First-principles data

ScHfZr6 in P-6m2 was studied in r2SCAN, where its density of states within about 0.2 eV of the Fermi level equals 0.664 states/eV per atom.
Within rVV10, Zn4Pt5Co in P4/mmm is found to have a density of states within about 0.2 eV of the Fermi level of 0.452 states/eV per atom, a spin polarisation near the Fermi level of -40.59 %, a shear modulus (Hill average) of 64.23 GPa, a Young's modulus (Hill average) of 171.5 GPa, an elastic constant C11 of 293.4 GPa and an elastic constant C12 of 90.49 GPa.
Co5Zr in F-43m was studied in PBEsol, where its density of states within about 0.2 eV of the Fermi level equals 1.274 states/eV per atom, its spin polarisation near the Fermi level equals -71.15 %, its shear modulus (Hill average) equals 82.56 GPa, its Young's modulus (Hill average) equals 218.8 GPa, its elastic constant C11 equals 304.4 GPa and its elastic constant C12 equals 160.5 GPa.
NiIr6Ru in P4/mmm was studied in PBEsol, where its density of states within about 0.2 eV of the Fermi level equals 1.018 states/eV per atom, its shear modulus (Hill average) equals 217.8 GPa, its Young's modulus (Hill average) equals 543.9 GPa, its elastic constant C11 equals 590.4 GPa, its elastic constant C12 equals 250.2 GPa and its elastic constant C13 equals 245.3 GPa.